{"formula": "Pr2NiCoO6", "sg": "P21/c", "xc": "r2SCAN+U", "formation energy [eV/atom]": -2.46}